Mg2Pd3Si (Cmmm); DFT-r2SCAN; palladium 4d occupation number per atom: 9.5; Pd 4d-band center vs. EF (occupied states): -3.68 eV; silicon 3p occupation number per atom: 3.1; Si 3p-band center vs. EF (occupied states): -4.30 eV